r2SCAN+rVV10 gives a polar o-phase (Pca21) Hf0.5Zr0.5O2 (111) film with 5 layers of metal ions and vacuum on both sides (c-axis polarization, plane-by-plane Hf/Zr alternation, 2 extra F⁻ on the + surface and as many F in place of O on the − surface per 45 Å² cell) (remark: not checked against measurements) a vacuum level offset ΔE_vac (positive polar face minus negative polar face) of 0.10 eV and an ionization energy shift with respect to the bare film (referenced to the bulk band edge, average of both faces) of -0.75 eV.